First-principles data

formula; space group; case; theory; result
RbRh(SO4)2; C2/m; -; r2SCAN meta-GGA; "electron DOS effective mass 7.5 m₀; effective DOS Nc (T = 300 K) 5.1e+20 per cm³; gap to the next-higher conduction band 0.40 eV; effective mass (holes) 3.5 m₀; density-of-states mass md* for holes 10 m₀; effective density of states at the valence band edge at room temperature 8.2e+20 per cm³"
ordered La3GeTe1.5S0.5; C2/m; -; r2SCAN+rVV10; calculated bandgap 0.00 eV
PbThF6; P2/c; -; r2SCAN+rVV10; "nearest-neighbour bond length d(Th–F) 2.27 Å; nearest-neighbour bond length d(Pb–F) 2.35 Å"
Pb4GaSb3O13; R3m; 121Sb Mössbauer spectrum; r2SCAN meta-GGA; "Sb isomer shift relative to InSb 8.14 mm/s; Sb Mössbauer quadrupole coupling constant e²qQ 5.76 mm/s; Sb-site Vzz -13.1 ×10²¹ V/m²; Sb quadrupolar asymmetry parameter ηQ 0.03"
RbMgNiCl6; C2; -; r2SCAN+U+rVV10; net spin moment 0.00 μ_B/atom
Sc3AuC; Pm-3m; -; r2SCAN meta-GGA; "scandium 3d density of states at the Fermi energy per eV per scandium atom 0.62; gold 5d density of states at the Fermi energy per eV per gold atom 0.086; carbon 2p density of states at the Fermi energy per eV per carbon atom 0.062"
MgInRhO4; P4122; -; HSE06 hybrid DFT; "calculated minimum direct band gap 3.42 eV; bandgap calculated with spin–orbit coupling (SOC) 3.28 eV"
phosphorus oxynitride; P1; -; r2SCAN meta-GGA; "C11 135 GPa; C12 50.0 GPa; C13 -33.4 GPa; C22 157 GPa; C23 41.1 GPa; C33 146 GPa"